When the Nb-Ta-Ti compound Nb6Ta5Ti in Immm, No. 71 is calculated with rMS-RPBEl (remark: doubtful: it includes the strain energy of another functional's geometry), the heat of formation is 0.01 eV per atom.